First-principles data

[HSE06 ΔSCF on r²SCAN+rVV10 geometries] hydroxylated monoclinic ZrO2(-111) surface (4.5 bridging OH/nm²), surface Zr atom (bonded to 6 O, and to O of the adsorbate; 1.8 Å below the adsorbate-free surface's top heavy atom) beside reacted acetylacetone (enol) (split into C5H7O2 (on Zr) and H (on O)), surface concentration Γ = 0.75 nm⁻² (remark: its lab check passed, but had no case like this; its calibration, in a metal, may not carry over; other products may be lower; less sure for a transition metal in a compound): Zr 3d5/2 BE (vs. E_vac of the adsorbate-free surface, one-point calibration to experiment) = 186.26 eV